Simulation summary

- CuCoGaF6 [P-31c, No. 163]: r²SCAN+U electrons per atom (filled shells, Cu 3d) 9.9, band centre from the valence band top (filled shells, Cu 3d) -0.36 eV, electrons per atom (filled shells, Co 3d) 7.1, band centre from the valence band top (filled shells, Co 3d) -5.33 eV, electrons per atom (filled shells, Ga 4s) 0.4, band centre from the valence band top (filled shells, Ga 4s) -10.37 eV
- CaMgSn2Se4 [P2/m]: r²SCAN+rVV10 calculated least direct gap 0.67 eV, calculated band gap with spin-orbit coupling 0.55 eV